BLYP run on In5Ga3Te8 (space group I4/mmm), neutral Ga-on-Te antisite (next to 1 Ga and 5 In), 32-atom cell finished: electronic density of states near the Fermi level (within about 0.4 eV) = 0.399 states/eV per atom
TASK run on Cd2HgTe3, (010) film, about 14 Å thick ({110} on the underlying cubic axes), with S for the outermost Te finished: ionisation energy = 5.36 eV